Calculated properties

DD-PBE0 on HSE06 geometries gives Y on Al's site next to Y on Al's site in wurtzite AlN (P63mc) (charge -1, spin 1/2, about Cs symmetry, nucleus: Y with 5 N at 2.15 to 3.03 Å, part of the defect and with the most spin, mean of 2 alike) (remark: hardly checked against measurements for such a metal; the orbital term is left out, and may be large; the isotropic part lacks core polarization) an isotropic ⁸⁹Y hyperfine coupling a of -48.7 MHz and an axial ⁸⁹Y hyperfine coupling b (A∥ = a + 2b) of -11.1 MHz.
r²SCAN on HSE06 geometries predicts that the F-N pair (FO–NO) in cubic O3Y2 (charge -1, spin 1/2, about C1 symmetry, nucleus: Y with 5 O at 2.22 to 2.35 Å and 1 F at 2.43 Å, 4.02 Å from the atom with the most spin) (remark: hardly checked against measurements for such a metal; this charge is never the stable one; the orbital term is left out, and may be large; the isotropic part lacks core polarization) has an isotropic ⁸⁹Y hyperfine coupling a of -30.7 MHz and an axial ⁸⁹Y hyperfine coupling b (A∥ = a + 2b) of -3.74 MHz.